First-principles data

DD-PBE0 on HSE06 geometries predicts that N-site F next to Ga-site Mn in wurtzite GaN (P63mc) (charge +1, spin 5/2, about Cs symmetry, nucleus: Ga with 4 N at 1.90 to 1.97 Å, 3.2 Å from the atom with the most spin, mean of 2 alike) (remark: the isotropic part lacks core polarization) has an isotropic ⁶⁹Ga hyperfine coupling a of 11.7 MHz and an axial ⁶⁹Ga hyperfine coupling b (A∥ = a + 2b) of 0.74 MHz.